Calculated properties

Within r2SCAN+rVV10, the reaction Si-O + H2 → Si-H + H-O of one molecule with one Si-O bond in amorphous SiOₓ with x = 1.5 (modelled as Si44O66) (at one 1.62 Å bond picked as typical, with the attacked Si bonded to 3 O and 1 Si, and the leaving O to 2 Si at an angle of 148° to the bond, with the molecule beside it, before it reacts) (remark: the glass is a bond-switching model) is found to have a distance from the attacked Si to the leaving O of 1.62 Å, a distance from the attacked Si to the molecule's attacking H of 4.29 Å, a distance from the molecule's attacking H to the transferred H of 0.74 Å and a distance from the leaving O to the transferred H of 3.50 Å.